{"formula": "Al5Se8", "sg": "#216", "xc": "PET-OMat-S (machine-learned potential)", "volume per atom [Å3/atom]": 22.4}
{"formula": "Fr5Cl2I3", "sg": "C2/m", "xc": "GGA-PBEsol", "volume per atom [Å3/atom]": 51.9}
{"formula": "MoPt2Cu", "sg": "#65", "xc": "EAM (force field)", "volume per atom [Å3/atom]": 14.3}
{"formula": "Ga6PSb5", "sg": "#5", "xc": "HSE06", "volume per atom [Å3/atom]": 27.3}
{"formula": "Sn2GeSi2", "sg": "#12", "xc": "MACE-MPA-0 (machine-learned potential)", "volume per atom [Å3/atom]": 26.3}
{"formula": "ZrSn3O8", "sg": "#121", "xc": "rigid-ion Morse (force field)", "volume per atom [Å3/atom]": 11.4}
{"formula": "YNiAu", "sg": "#14", "xc": "MACE-MPA-0 (machine-learned potential)", "volume per atom [Å3/atom]": 19.2}
{"formula": "Al3VO6", "sg": "Cm", "xc": "GGA-PBEsol", "volume per atom [Å3/atom]": 9.2}
{"formula": "HfZrTi2Pd2", "sg": "#139", "xc": "r²SCAN", "volume per atom [Å3/atom]": 17.8}
{"formula": "CaIr2GaSi", "sg": "#129", "xc": "r2SCAN+SOC", "volume per atom [Å3/atom]": 17.2}
{"formula": "Fe3Ni4Al", "sg": "#139", "xc": "GGA-PBEsol", "volume per atom [Å3/atom]": 11.0}
{"formula": "Zr3RuLiZn", "sg": "#139", "xc": "mBEEF", "volume per atom [Å3/atom]": 17.9}